| compound | space group | case | theory | remark | substitution energy [eV] |
|---|---|---|---|---|---|
| Mg2Cd2S3Se | P3m1 | point defect I_S (site 2 of 3), 1 in 12 | hybrid DFT (HSE06) | doubtful: it includes the strain energy of another functional's geometry | 2.43 |
| platinum bismuth selenide (PtBi2Se) | R-3m | point defect Cl_Se, 1 in 7 | DFT (r2SCAN) | doubtful | -0.93 |
| cadmium mercury telluride (CdHg6Te7) | Cm | point defect Bi_Te (site 2 of 7), 1 in 21 | optB88-vdW | doubtful: it includes the strain energy of another functional's geometry | 1.37 |
| calcium gallium oxide (CaGa4O7) | C2/c | point defect In_Ga (site 2 of 2), 1 in 8 | SOGGA11 | doubtful: it includes the strain energy of another functional's geometry | 1.33 |
| K2CdAsH | P21/m | point defect In_Cd, 1 in 8 | r²SCAN+D3(BJ) | - | 0.86 |
| Hf5Zr2C3N4 | Cm | point defect O_N (site 3 of 4), 1 in 12 | DFT (r2SCAN) | - | -1.53 |
| nickel silicide (Ni3Si4) | R-3m | point defect Ge_Si (6-fold site), 1 in 16 | r²SCAN+rVV10 | - | 0.25 |
| magnesium zinc molybdenum nitride (MgZnMo2N4) | P-3m1 | point defect P_N (next to 3 Mg and 3 Mo), 1 in 16 | DFT (PBEsol) | - | 3.25 |
| cesium gold antimonide (Cs2AuSb) | Cmcm | point defect As_Sb, 1 in 8 | DFT (LDA) | doubtful: it includes the strain energy of another functional's geometry | -0.06 |
| Ga7AlN6P2 | Cm | point defect C_P (next to 1 Al and 3 Ga), 1 in 4 | DFT (PBEsol) | - | 0.99 |
| indium aluminum arsenide (In2AlAs3) | Pm | point defect Sn_Al (site 1 of 2), 1 in 4 | DFT (r2SCAN) | doubtful | 1.63 |
| Nb2CSi | P63/mmc | point defect Hf_Nb, 1 in 16 | DFT (PBEsol) | - | -0.35 |
| Y2NbIr3 intermetallic | P63/mmc | point defect Ta_Nb, 1 in 6 | r²SCAN+SOC | doubtful: it includes the strain energy of another functional's geometry | -0.26 |
| L10 AuCu | P4/mmm | In substituting for Cu, 1 in 16 | hybrid DFT (HSE06) | doubtful: it relaxed to a cell whose proportions differ from the given one's by over 8% | -0.18 |
| Ag2SbAlTe4 | I-4 | point defect Zn_Ag (site 2 of 2), 1 in 10 | DFT (r2SCAN) | - | 0.09 |
| tantalum nitride (Ta4N5) | I4/m | point defect Se_N (5-fold site), 1 in 20 | DFT (PBEsol) | - | 4.09 |